DFT results

When monoclinic MgAgAl4 [C2/m, #12] (+2.4% biaxial strain in the (001) plane, other dimensions held) is calculated with DFT-PBEsol, the density of states within about 0.2 eV of the Fermi level is 0.383 states/eV per atom, the energy relative to the unstrained cell is 10.02 meV/atom and the mean in-plane stress, positive in tension is 3.611 GPa.